Simulation summary

Formula	Symmetry	Method	Remark	E − E_1T [meV/atom]
verbeekite (palladium diselenide)	-	PET-OMAD-S (machine-learned potential)	doubtful: it includes the strain energy of another functional's geometry	3.33
platinum ditelluride (PtTe$_2$)	Pnma, orthorhombic	MACE-MPA-0 (machine-learned potential)	doubtful: it includes the strain energy of another functional's geometry	54.21